With r2SCAN+SOC, we obtain for the (101) surface of V3Mo2Ru (P4/mmm) (11.4 Å film) a WF of 3.79 eV.
Calculations on a substitutional Mg impurity at the Si site (site 2 of 3) in orthorhombic BaSi₂ (site fraction 1/16) with HISS yield a calculated widest band gap in the vicinity of the Fermi level of 0.923 eV and a calculated energy gap between occupied and unoccupied states of 0.923 eV. When undoped BaSi2 (orthorhombic, BaSi2 type, Pnma) is measured, the band gap is 1.3 eV (300 K, indirect; one of two listed values).
With HSE06, we obtain for Ag₄Au (I4/mmm, tetragonal) a N(E) within ~0.2 eV of E_F of 0.245 states/eV per atom.
Calculations on the (100) surface of RuN2 (Pnnm) (8.1 Å film) with PBEsol yield a WF of 4.62 eV.
With PBEsol, we obtain for the (100) Ni₂NpGe₂ surface (I4/mmm, tetragonal) (d_slab = 6.0 Å) (remark: not the ground state) a maximum local spin moment of 3.804 μ_B.
With WC, we obtain for AlSc₂Ag₃O₆ (C2/m, monoclinic) a calculated bandgap energy of 1.86 eV.
With BLYP, we obtain for a neutral Ni vacancy defect in ZnNi₂Ca₂ (Immm, orthorhombic) (pure-element reservoirs, 40-atom supercell) (remark: doubtful: it includes the strain energy of another functional's geometry) a defect formation enthalpy ΔH_f of 1.01 eV.
Calculations on a substitutional Sn impurity at the Al site (10-fold site) in AlLa (Cmcm, orthorhombic) (site fraction 1/16) with PBEsol yield a substitution energy E_sub of -0.64 eV.
With PET-OMat-S (machine-learned potential), we obtain for Hf₂WS₆ (P-31m, trigonal) a ΔH_f of -1.00 eV atom⁻¹.
Calculations on a substitutional Zr impurity at the Lu site (site 2 of 3) in Lu₂Te₃ (R-3, rhombohedral) (site fraction 1/12) with PET-OMat-S (machine-learned potential) yield a substitution energy E_sub of 1.48 eV.
With HSE06, we obtain for the (10-10) Ir₅Cr surface (P-62m, hexagonal) (d_slab = 4.1 Å) (remark: doubtful) a WF of 4.97 eV.
Calculations on the (10-10) Al₃CuY₃Ge₂ surface (P-62m, hexagonal) (d_slab = 6.0 Å) with HSE06 yield a N(E) within ~0.2 eV of E_F of 0.199 states/eV per atom.
Calculations on Ru2PtCoAl4 (P4/mmm) with r2SCAN yield a N(E) within ~0.4 eV of E_F of 0.381 states/eV per atom.
With r2SCAN+D3(BJ), we obtain for beta-As2Te3 (R-3m) (remark: doubtful: the gap is so narrow that the bands may be inverted) an orientationally averaged effective hole mass (harmonic average) of 0.152 m_0. When As2Te3 (monoclinic, P21/c) is measured, the hole mass is 0.5 m_e (density-of-states).
Calculations on Mo substituting for Pd in B2 PdCu (Pm-3m) (1 in 16) with vdW-DF-C09 yield a N(E) within ~0.4 eV of E_F of 0.657 states/eV per atom.
Calculations on the (001) CdRb₂O₂ surface (Pbcn, orthorhombic) (d_slab = 6.3 Å) with PET-OMat-S (machine-learned potential) yield a surface energy per unit area of 0.24 J/m².
With r2SCAN+D3(BJ), we obtain for BiCaO₂I (I4mm, tetragonal) a ΔH_f of -2.10 eV atom⁻¹.
With PET-MAD-S 1.6 (machine-learned potential), we obtain for BiRhSr (P2₁/m, monoclinic) an atomic volume of 30.2 Å3/atom.
With r2SCAN-L, we obtain for Ni₂CoAl₁₂ (C2/m, monoclinic) (remark: doubtful: it includes the strain energy of another functional's geometry) an Al₄Co–Al₄Ni mixing energy (Cmmm endmembers as reference) of 49.44 meV atom⁻¹.
With r2SCAN, we obtain for a substitutional Ge impurity at the Bi site in Bi₂Ba₂O₂Se₃ (C2/m, monoclinic) (site fraction 1/6) a substitution energy E_sub of 0.89 eV.
Calculations on a neutral Sc vacancy defect in Ga₂Ni₂ScLa (P-3m1, trigonal) (pure-element reservoirs, 24-atom supercell) with PBEsol yield a defect formation enthalpy ΔH_f of 2.76 eV.
Calculations on the (010) surface of NbW3Mo (Fmm2) (6.7 Å film) with r2SCAN+SOC yield a calculated bandgap energy of 0.00 eV.
With PBEsol, we obtain for a neutral Pd vacancy in BaIr2PdGa4 (R-3m) (32-atom cell, from the pure elements) (remark: doubtful) a defect formation enthalpy ΔH_f of 0.99 eV.
Calculations on a nanosheet of ZrNCl with r2SCAN yield an electron affinity of 4.53 eV.